(010)-oriented Nb4CN surface (space group P21/m), d_slab = 6.2 Å by r2SCAN => avg. NN distance r_NN 2.087 Å, film thickness (nucleus to nucleus) 4.611 Å, smallest interatomic separation 2.013 Å
(001)-oriented rutile HfO2 surface, d_slab = 8.0 Å by PBEsol => avg. NN distance r_NN 1.987 Å, film thickness (nucleus to nucleus) 6.354 Å, smallest interatomic separation 1.935 Å
CuAl3 (space group Pm-3m), (111) surface, 6.7 Å film by r2SCAN => avg. NN distance r_NN 2.685 Å, film thickness (nucleus to nucleus) 4.521 Å, smallest interatomic separation 2.640 Å
(10-11)-oriented GeSb2Te4 surface (space group R-3m), d_slab = 11.0 Å by PBEsol => avg. NN distance r_NN 2.824 Å, film thickness (nucleus to nucleus) 10.89 Å, smallest interatomic separation 2.707 Å
PdAl, (110) film, about 9 Å thick, with Ca for the outermost Al by PBEsol => avg. NN distance r_NN 2.603 Å, vertical distance between the top and bottom atoms 8.024 Å, shortest interatomic distance between a substituted site and the remainder of the film 2.813 Å
(010)-oriented AlNbO4 surface (space group Pbcn), d_slab = 16.9 Å by r2SCAN => avg. NN distance r_NN 1.848 Å, film thickness (nucleus to nucleus) 15.73 Å, smallest interatomic separation 1.764 Å
(001)-oriented ordered PdGe0.5Si0.5 surface (space group P21/m), d_slab = 6.3 Å by PBE => avg. NN distance r_NN 2.454 Å, film thickness (nucleus to nucleus) 5.228 Å, smallest interatomic separation 2.417 Å
(010)-oriented MgMnS2 surface (space group Cm), d_slab = 3.6 Å by PBE (remark: not the ground state) => avg. NN distance r_NN 2.391 Å, film thickness (nucleus to nucleus) 2.137 Å, smallest interatomic separation 2.383 Å
(100)-oriented TiPtSi2 surface (space group Pmn21), d_slab = 8.1 Å by PBE => avg. NN distance r_NN 2.521 Å, film thickness (nucleus to nucleus) 6.289 Å, smallest interatomic separation 2.471 Å
(010)-oriented beta-TaNO surface, d_slab = 5.0 Å by PBEsol => avg. NN distance r_NN 1.925 Å, film thickness (nucleus to nucleus) 3.936 Å, smallest interatomic separation 1.877 Å
(110)-oriented Zn3SO2 surface (space group Cmc21), d_slab = 10.4 Å by PBE => avg. NN distance r_NN 2.027 Å, film thickness (nucleus to nucleus) 9.153 Å, smallest interatomic separation 1.901 Å
(110)-oriented VNiSi surface (space group F-43m), d_slab = 7.8 Å by PBE => avg. NN distance r_NN 2.320 Å, film thickness (nucleus to nucleus) 5.949 Å, smallest interatomic separation 2.276 Å